DFT results

compound, space group, functional, remark, mixing energy relative to Mn₂ClI₅ and Mn₂BrI₅ in the Amm2 structure [meV atom⁻¹]
Mn4BrClI10, Imm2, vdW-DF2, doubtful: it includes the strain energy of another functional's geometry, -0.206